compound & space group & functional & enthalpy of formation [eV per atom] \\
\hline
orthorhombic KRhGeS4 & No. 74 & MACE-MPA-0 (machine-learned potential) & -0.4 \\
tetragonal WRu8 & No. 139 & r²SCAN+rVV10 & 0.1 \\